Simulation summary

Calculations on CuVF₆ (space group P1̄) with DFT-r2SCAN yield a magnetic moment of 0.00 μB/atom. With DFT-r2SCAN, we obtain for TlBeCl₄ (space group P3̄) a magnetic moment of 0.00 μB/atom. Calculations on BaXeF₈ (space group P1) with DFT-r2SCAN yield a magnetic moment of 0.00 μB/atom. With r2SCAN+rVV10, we obtain for Al₃O₄F (space group P1̄) a magnetic moment of 0.00 μB/atom.